Computed values

tetragonal Ga2SiTe in I-42d by PBEsol, with HSE06's band energies -> electron mobility along the c axis of a tetragonal, trigonal or hexagonal crystal 170 cm2/V·s, valley factor (electrons) 6.4